Simulation summary

B₂Mn (P6/mmm), under uniaxial strain of +2.4% in the [0001] direction by rVV10+SOC => magnetic moment 0.00 μB per atom; vs expt.: unstrained B2Mn (AlB2 type, P6/mmm): saturation moment per atom 0.0833 μB (bulk magnetic measurements)
YMn2Co2 (I4/mmm), -1% biaxial strain in the (110) plane by r²SCAN (remark: doubtful) => magnetic moment 0.00 μB per atom
B₂FeW₂ (P4/mbm) by r²SCAN => magnetic moment 0.49 μB per atom
CoPt6Pd5 (Cmmm) by TASK => magnetic moment 0.54 μB per atom